DFT results

1. FeNiRh4 [Pmmm]: DFT (r2SCAN) electrons per atom (filled shells, Fe 3d) 6.5, band centre from the Fermi level (filled shells, Fe 3d) -3.52 eV, electrons per atom (filled shells, Ni 3d) 8.7, band centre from the Fermi level (filled shells, Ni 3d) -1.92 eV, electrons per atom (filled shells, Rh 4d) 8.2, band centre from the Fermi level (filled shells, Rh 4d) -3.08 eV